First-principles data

When CdPdSi (Fmmm) is calculated with PBEsol, the ΔH_f is -0.20 eV/atom. We ran PBEsol on AuSbTe₂ (R3m) and found that its ΔH_f is -0.07 eV/atom. We ran MACE-MPA-0 (machine-learned potential) on HfV2TiSi4 (R3m) and found that its ΔH_f is -0.36 eV/atom. We ran PBE on SnSi9 (I-4m2) (remark: doubtful: it includes the strain energy of another functional's geometry) and found that its ΔH_f is 0.07 eV/atom. When ordered ZnSe₀.₅Te₀.₅ (R3m) is calculated with LDA, the ΔH_f is -0.37 eV/atom. We ran PBE on PtIrNi2Si4 (Pm) (remark: doubtful: it includes the strain energy of another functional's geometry) and found that its ΔH_f is -0.58 eV/atom. When Na₆GeWO₈ (P2) is calculated with r2SCAN (remark: doubtful: it includes the strain energy of another functional's geometry), the ΔH_f is -2.03 eV/atom. We ran r2SCAN on GaAlIn₄Sc₄N₁₀ (Pm) (remark: doubtful: it includes the strain energy of another functional's geometry) and found that its ΔH_f is -0.94 eV/atom. We ran LDA on CaPb3 (Pm-3m) and found that its ΔH_f is -0.40 eV/atom. We ran PET-OMAD-S (machine-learned potential) on ordered W₀.₂₅Mo₀.₇₅N (P6̄m2) and found that its ΔH_f is -0.59 eV/atom. We ran PBE+D4 on KBiO2 (R-3m) and found that its ΔH_f is -1.36 eV/atom. When ordered GaAs₀.₂₅Sb₀.₇₅ (Amm2) is calculated with SevenNet-l3i5 (machine-learned potential), the ΔH_f is -0.17 eV/atom. When ZnMg₂PAs (P3m1) is calculated with PBE, the ΔH_f is -0.50 eV/atom. When ScLaCrGa6 (F-43m) is calculated with PBE, the ΔH_f is -0.40 eV/atom. We ran MACE-MPA-0 (machine-learned potential) on ZnGeN₂ (zinc germanium nitride) (P3m1) and found that its ΔH_f is -0.09 eV/atom. We ran LDA on Os₂P₂NCl (Pc) and found that its ΔH_f is -0.09 eV/atom. We ran AM05 on Cu2AgSn (Fm-3m) (remark: doubtful: it includes the strain energy of another functional's geometry) and found that its ΔH_f is 0.04 eV/atom. We ran r2SCAN on ordered Zr₀.₅Hf₀.₅Cl₃ (P3̄1m) (remark: doubtful: it includes the strain energy of another functional's geometry) and found that its ΔH_f is -2.01 eV/atom. When Ga₂InPSb₂ (P3m1) is calculated with PBEsol, the ΔH_f is -0.08 eV/atom. We ran PBE on Cd3CTe (Pmmm) and found that its ΔH_f is 0.53 eV/atom. We ran LDA on Hg₂Cd₂S₃Te (P3m1) and found that its ΔH_f is -0.37 eV/atom. When NbRbSe₃ (Amm2) is calculated with PBEsol, the ΔH_f is -0.81 eV/atom. We ran PBE on Zr4Al2CN (P-3m1) and found that its ΔH_f is -0.94 eV/atom. When Zr₂GeSiO₈ (C2) is calculated with PBE (remark: doubtful: it includes the strain energy of another functional's geometry), the ΔH_f is -2.69 eV/atom.